DFT results

Q: What does rev-vdW-DF2 give for solid Re(C10H15)(CO)3 (C10H15 has SMILES CC1=C(C)CC(C)=C(C)[CH-]1) (molecular crystal, space group P21/c, Z = 4 in the primitive cell, hypothetical structure based on the Mn analogue) (remark: this method missed its lab check on differences between like compounds; probably too high, as the crystal has no thermal expansion or disorder)?
A: The Δ_subS at 298 K and 1 bar is 207 J/(mol K).

Q: What does rev-vdW-DF2 give for the sublimation 1/2 Ag2(thd)2(PEt3)2(s) → AgC17H34O2P(g) (crystalline molecular solid, P-1 symmetry, primitive-cell Z = 2) (remark: this method missed its lab check on differences between like compounds; probably too high, as the crystal has no thermal expansion or disorder; a very soft mode may overstate the entropy and pressure)?
A: The Δ_subS at 298 K and 1 bar is 270 J/(mol K).

Q: What does rev-vdW-DF2 give for solid Ca(C14H23)2(thf) (C14H23 has SMILES CC(C)c1cc(C(C)C)c(C(C)C)[cH-]1) (molecular crystal, space group C2/c, Z = 2 in the primitive cell, hypothetical structure based on the Sr analogue) (remark: this method missed its lab check on differences between like compounds; probably too high, as the crystal has no thermal expansion or disorder)?
A: The Δ_subS at 298 K and 1 bar is 269 J/(mol K).